Within r2SCAN+rVV10, the etch step (*O)3GeF + HCl(g) → (*O)2GeClF + *OH (HCl breaking the Ge-O back bond; Ge in place of the reacting Si atom) on hydroxylated α-cristobalite SiO2(101) (4.9 OH/nm², single silanols) (supercell cross-section 1.63 nm²) is found to have a change in the cell's outward dipole (with the products adsorbed, from the surface before the step) of 0.03 e Å.
Within harmonic transition-state theory on r2SCAN+rVV10//rev-vdW-DF2, the surface reaction TaI5(a) → TaI4(a) + I(a) on the N termination of ε-TaN(10-11) (remark: the same calculation in rev-vdW-DF2 missed its lab check on barriers; it probably has a faster way to split; no saddle, as the path falls straight to the products; a reactant or product has no intact minimum; further bonds break past the saddle) is found to have a log10 of the backward rate constant in s⁻¹ (300 °C, per site at unit coverages) of -3.7.
Within DD-r2SCAN, Ag on Si's site in beta-Si3N4 in P63/m (net spin 3 μB at charge 0 and 2 μB at charge -1) (remark: such values missed their lab check) is found to have a vertical emission energy if radiative (electron capture at charge 0) of 4.79 eV, a vertical photoionization energy (electron release from charge -1) of 6.15 eV, a vertical emission energy if radiative (hole capture at charge -1) of 0.80 eV and a vertical photoionization energy (hole release from charge 0) of 2.16 eV.
A surface Si atom (bonded to 3 Si, and to Si of the adsorbate; 0.1 Å above the adsorbate-free surface's top heavy atom) beside the adsorbed product of the step Si-H* + SiMe3(NMe2) → Si-SiMe3* + HNMe2 on hydrogen-terminated silicon (111) with one hydrogen atom on each outermost silicon atom (adsorbate coverage of 0.87 per nm²) was studied in HSE06 ΔSCF on r2SCAN+rVV10 geometries (remark: its lab check passed, but had no case like this; the product may have lower forms), where its core-level Si 2p3/2 binding energy (from the vacuum level of the adsorbate-free surface, calibrated to one measured line) equals 103.98 eV and its core-level Si 2p3/2 binding-energy shift (relative to the substrate's own line) equals -0.08 eV.
the aqueous cleavage of the Si-O bond of Si(OH)3-OPO(OH)2 (a cluster model of phosphosilicate glass) by HF with H3O⁺ (3 further explicit waters, etchant at 1 mol/L, its parts already together, associative path) was studied in ωB97M-V/C-PCM//B3LYP-D4 (remark: this method missed its lab check), where its Gibbs energy of the product complex relative to the separated reactants (25 °C) equals -19.2 kJ/mol.
a free-standing (011) film of 12 cation layers cut from polar orthorhombic (Pca21) HfO2 (polar axis c, bare) was studied in r2SCAN+rVV10 (remark: this method missed its lab check; it may have no barrier to the lower form; only metastable), where its change from the bulk in the spacing between cation layers 1 and 2 (counted from the polarization's positive face) equals -5.9 %, its change from the bulk in the spacing between cation layers 2 and 3 (counted from the polarization's positive face) equals 10.4 %, its change from the bulk in the spacing between cation layers 3 and 4 (counted from the polarization's positive face) equals -14.6 %, its change from the bulk in the spacing between cation layers 4 and 5 (counted from the polarization's positive face) equals 7.8 %, its change from the bulk in the spacing between cation layers 5 and 6 (counted from the polarization's positive face) equals -1.7 % and its change from the bulk in the spacing between cation layers 6 and 7 (counted from the polarization's positive face) equals 2.6 %.
A Zn atom (neighbours O at 1.89, 1.93, 2.09 and 2.23 Å; nearest metal Zn at 2.91 Å; 2.14 Å from the defect) at an O vacancy (charge +2; the missing O was bonded to 1 In, 1 Ga and 2 Zn; nearest metals Zn at 2.1 Å, Zn at 2.2 Å, Ga at 2.2 Å, In at 2.3 Å and Ga at 2.9 Å) in amorphous InGaZnO4 quenched at 3 K/ps was studied in HSE06 ΔSCF on r2SCAN geometries (remark: not checked against measurements; a learned potential made the glass; without the cell's charged background, about 0.2 eV higher per unit of positive charge), where its core-level Zn 2p binding-energy shift (relative to its element's mean in the defect-free film) equals 0.46 eV.
Within r2SCAN+rVV10, one CH4 molecule in amorphous hydrogenated silicon carbide (a-SiC:H) containing 42 at.% hydrogen (Si40C44H60 model) (static structure, most stable location in one simulation box, center-to-nearest-atom distance in undisturbed glass: 1.65 Å, shortest H···H contact: 1.92 Å) (remark: the glass is a bond-switching model) is found to have a harmonic wavenumber of the guest with the glass held still (7th highest mode) of 1330 cm-1, a harmonic wavenumber of the guest with the glass held still (8th highest mode) of 1330 cm-1, a harmonic wavenumber of the guest with the glass held still (9th highest mode) of 1320 cm-1, a harmonic wavenumber of the guest with the glass held still (10th highest mode) of 510 cm-1, a harmonic wavenumber of the guest with the glass held still (11th highest mode) of 340 cm-1 and a harmonic wavenumber of the guest with the glass held still (12th highest mode) of 310 cm-1.
Within ωB97M(2)//PBE0-D3(BJ), the gas-phase reaction Co(dmamp)3 → Co(dmamp)2 + dmamp (dmamp: 1-dimethylamino-2-methyl-2-propoxo) (remark: not checked against measurements; a ground state's spin is unsure) is found to have a bond dissociation enthalpy at 298 K of 115.3 kJ/mol.
Within RPBE//rev-vdW-DF2, AlH2(N(CH3)2)* decomposition to AlH2* and N(CH3)2* over W(110) (remark: this method puts whole depositions too far uphill) is found to have a reaction energy (each species adsorbed separately) of -0.03 eV.
An O atom (bonded to 4 Zn; 3.32 Å from the defect) at interstitial H (charge -1; as H on metal; nearest metals Zn at 1.7 Å, Zn at 1.7 Å, Zn at 2.5 Å, Zn at 2.7 Å and Zn at 2.8 Å) in amorphous ternary oxide containing indium and zinc in a mole ratio of 1 to 3 was studied in LAK on r2SCAN geometries (remark: such values missed their lab check; a learned potential made the glass; usually not the lowest form at this charge), where its quadrupole coupling C_Q of ¹⁷O equals 1.68 MHz.
intermetallic YPdIn in P-62m (r²SCAN geometry) was studied in PBEsol + Boltzmann transport with a constant mean free path (remark: the same calculation in r2SCAN missed its lab check; may not be converged; so anisotropic that a polycrystal's value can lie far from the mean), where its apparent carrier density from the size of the mean Hall coefficient at 295 K equals 1.96 ×10²² cm⁻³ and its Hall mobility at 295 K per nm of mean free path equals 2.04 cm²/(V s).
Within DD-RSH-CAM, Na on Mo's site in 3R-MoS2 in R3m is found to have a transition level above valence band (0/-1) of 0.11 eV, a transition level below conduction band (0/-1) of 1.28 eV, a transition level above valence band (-1/-2) of 0.76 eV and a transition level below conduction band (-1/-2) of 0.62 eV.
Within PBE0-D3(BJ)/SMD//B3LYP-D4, the aqueous cleavage of the Si-N bond of Si(NH2)3-N(SiH3)2 (a cluster model of silicon nitride) by water (helped by NH4⁺) (microsolvated by 3 extra waters, 1 mol/L etchant, associative route) (remark: this method missed its lab check) is found to have a Gibbs energy of the reactant complex relative to the separated reactants (25 °C) of 6.0 kJ/mol, a Gibbs energy of the first transition state relative to the separated reactants (Si-O forms and H transfer, 25 °C) of 40.6 kJ/mol, a Gibbs energy of the first intermediate relative to the separated reactants (adduct, 25 °C) of -7.0 kJ/mol, a Gibbs energy of the second transition state relative to the separated reactants (H transfer, 25 °C) of -5.2 kJ/mol, a Gibbs energy of the second intermediate relative to the separated reactants (adduct, 25 °C) of -32.8 kJ/mol and a Gibbs energy of the third transition state relative to the separated reactants (Si-O forms, 25 °C) of 21.1 kJ/mol.
Within CCSD(T)//ωB97X-D3(BJ), the gas-phase ion-pair dissociation e⁻ + WH2Cl → WH2⁺ (rearranged) + Cl⁻ + e⁻ (remark: not checked against measurements) is found to have a thermochemical threshold energy at 0 K of 9.09 eV.
Within r2SCAN, B bound to the Ti vacancy in TiN (titanium(III) nitride) in Fm-3m (remark: not checked against measurements) is found to have a log10 of the vacancies per host atom needed to trap half of the B (100 °C) of -53.4, a log10 of the vacancies per host atom needed to trap half of the B (400 °C) of -29.7 and a log10 of the vacancies per host atom needed to trap half of the B (800 °C) of -18.7.
Within LAK on r2SCAN geometries, a Ga atom (bonded to 4 O; 3.09 Å from the defect) at interstitial H (charge -1; as a hydroxyl; nearest metals Zn at 2.4 Å, In at 2.7 Å, In at 2.8 Å, Ga at 2.9 Å and In at 3.1 Å) in amorphous multicomponent oxide with In, Ga and Zn cations in a mole ratio of 2:2:1 (remark: such values missed their lab check; a learned potential made the glass; metals trap two of the electrons, and in HSE06 such forms are almost never as stable as charge +1) is found to have a quadrupole coupling C_Q of ⁷¹Ga of 19.2 MHz.
InMe3 adsorbed on 4H-SiC(0001), with one H on each top Si atom (molecular adsorbate, areal density 1.02 nm⁻²) was studied in r2SCAN+rVV10 (remark: not checked against measurements), where its adsorption energy (negative if bound) equals -0.41 eV.
A complex of a substitutional nitrogen impurity at the oxygen site and a substitutional nitrogen impurity at the oxygen site in anatase (titanium(IV) oxide) (lowest-energy configuration for each charge state) was studied in r2SCAN (remark: the pair may not be bound; not checked against measurements), where its relaxation volume (charge -2, Fermi level at the valence band top) equals 3.3 Å³, its relaxation volume (charge -2, Fermi level at the conduction band bottom) equals 4.4 Å³, its slope of the formation energy with tensile biaxial strain in the (001) plane (charge -2, Fermi level at the valence band top) equals -175 meV/% and its slope of the formation energy with tensile strain under uniaxial stress along [100] (charge -2, Fermi level at the valence band top) equals -71 meV/%.
Mg on Ni's site in NiAl in Pm-3m (rich limits set by the pure elements or spontaneous vacancies, ignoring other compounds) was studied in r2SCAN (remark: not checked against measurements), where its solution energy (Ni-rich, Mg from bulk Mg) equals 2.13 eV and its solution energy (Al-rich, Mg from bulk Mg) equals 1.07 eV.
Ta migration by the vacancy mechanism in WSi2 in I4/mmm (on W's site, paired with a vacancy of W) was studied in r2SCAN (remark: not checked against measurements; a structure wasn't relaxed in its final electronic state; an upper bound; activation energies built on it missed their lab check), where its migration barrier (within the (001) plane) equals 7.21 eV, its upper bound on the migration barrier (in all three dimensions) equals 9.86 eV and its top of the highest hop in which the guest moves (above the lowest guest-vacancy pair) equals 6.70 eV.
Within rev-vdW-DF2, the reaction TaCp(CO)4* → Ta(cyclo[CCHCHCHCH])(CO)4* + H* on Al-terminated Al3Ta(110) is found to have a C-H distance in the transition state (breaking bond) of 1.40 Å, a magnitude of the transition state's imaginary frequency (rigid slab) of 1145 cm-1, a net Bader charge on the adsorbate in the transition state of -1.68 e and a zero-point correction to the forward barrier of -0.19 eV.
Within LAK + Boltzmann transport with a constant relaxation time, La3Ni2B2N3 in I4/mmm (r²SCAN geometry) (remark: the same calculation in r2SCAN missed its lab check on Hall coefficients for a constant mean free path; so anisotropic that a polycrystal's value can lie far from the mean) is found to have an ordinary weak-field Hall coefficient at 295 K (negative if electron-like) (field along a) of -5.31 ×10⁻¹⁰ m³/C, an ordinary weak-field Hall coefficient at 295 K (negative if electron-like) (field along c) of -1.68 ×10⁻¹⁰ m³/C and an ordinary weak-field Hall coefficient at 295 K (negative if electron-like) (averaged over directions) of -4.10 ×10⁻¹⁰ m³/C.
a substitutional fluorine impurity (F_O) in amorphous In-Ga-Zn-O of composition In:Ga:Zn = 2:1:1 (at an O position whose bonds measured 1.83 and 1.88 Å to Ga and 2.12 Å to In before the defect was introduced) was studied in HSE06 (relaxed in HSE06) (remark: a learned potential made the glass; not checked against measurements; one site in one model), where its reaction energy of filling the O vacancy (negative if favourable) (from ½F2, charge 0 when empty and +1 when filled, Fermi level at the conduction band minimum) equals -4.21 eV and its reaction energy of filling the O vacancy (negative if favourable) (from ½F2, charge +2 when empty and +1 when filled, Fermi level at the conduction band minimum) equals -3.73 eV.